Calculated properties

Task: estimate the r2SCAN meta-GGA result for the Ba-Ir-Zn compound Ba3Ir2Zn7 in I4/mmm.
Answer: shear modulus 18 GPa and Young's modulus 47 GPa

Task: estimate the r2SCAN meta-GGA result for La2ZnPtO6 (lanthanum zinc platinum oxide) in P2_1/c.
Answer: shear modulus 55 GPa and Young's modulus 148 GPa

Task: estimate the r2SCAN meta-GGA result for the Sr-Ni-Zn compound Sr2Ni9Zn in Cmmm.
Answer: shear modulus 55 GPa and Young's modulus 144 GPa

Task: estimate the r2SCAN+rVV10 result for Zr3Bi2Te (zirconium bismuth telluride) in Cmcm.
Answer: shear modulus 63 GPa and Young's modulus 155 GPa

Q: What does r2SCAN meta-GGA give for HfTiN (hafnium titanium nitride) in P4/nmm?
A: The shear modulus is 110 GPa and the Young's modulus is 278 GPa.

Task: estimate the r2SCAN+rVV10 result for Sc5GeS5 in C2/m.
Answer: shear modulus 60 GPa and Young's modulus 146 GPa

Task: estimate the r2SCAN meta-GGA result for Li3MnNb4O12 (lithium manganese niobium oxide) in P1.
Answer: shear modulus 80 GPa and Young's modulus 201 GPa

Q: What does r2SCAN meta-GGA give for the Sm-Cu-Sn compound Sm3Cu6Sn5 in Immm?
A: The shear modulus is 52 GPa and the Young's modulus is 132 GPa.